At the r²SCAN+U+rVV10 level, W4PCl11 (C2/m) shows a minimum zone-centre optical phonon frequency over the two magnetic orderings of 10 cm-1 and a spin-phonon shift at the Brillouin zone centre of 76 cm-1.

At the r²SCAN+U level, Sr2MoO4 (Immm) shows a minimum zone-centre optical phonon frequency over the two magnetic orderings of 98 cm-1 and a spin-phonon shift at the Brillouin zone centre of 49 cm-1.

At the r²SCAN+U level, NaNiO2 (C2/m) shows a minimum zone-centre optical phonon frequency over the two magnetic orderings of 130 cm-1 and a spin-phonon shift at the Brillouin zone centre of 18 cm-1.